We ran DFT-HSE06 on rhombohedral B$_{2}$NP(11-20) surface (#160) (film 5.8 angstroms in thickness) and found that its calculated bandgap is 2.07 eV. We ran PET-MAD-S 1.6 (machine-learned potential) on tetragonal HfWSn$_{2}$Si$_{4}$O$_{16}$ (#115) and found that its mean atomic volume is 10.6 Å^3/atom. When a sheet of 2H-WTe2 (P63/mmc) (4 layers) is calculated with DFT (LDA), the ionization potential (IP) is 4.83 eV. We ran DFT-PBE on a neutral N vacancy (site 1 of 3) in trigonal Ta$_{2}$Nb$_{2}$CN$_{3}$ (#156) (32-atom cell, μ$_{i}$ = μ$_{i}$(pure element)) and found that its ΔE$_{f}$ is 2.89 eV. We ran DFT-r2SCAN on a neutral Ge-on-Zr antisite in ZrGeTe4 (Cmc21) (36-atom cell) and found that its average outward breathing displacement of the defect's nearest neighbours is 0.006 Å and its maximum host-atom displacement is 0.542 Å. We ran vdW-DF-cx on orthorhombic Pd$_{5}$PtGe$_{3}$(010) surface (#38) (film 17.3 angstroms in thickness) and found that its work function Φ is 4.63 eV. When rhombohedral PdAu(11-20) surface (#166) (film 9.8 angstroms in thickness) is calculated with DFT-PBE, the work function Φ is 5.03 eV. We ran DFT-PBEsol on the V_Rb^× defect in LaRbS2 (R-3m) (28-site supercell, all Δμ = 0 relative to the elemental phases) and found that its ΔE$_{f}$ is 3.67 eV.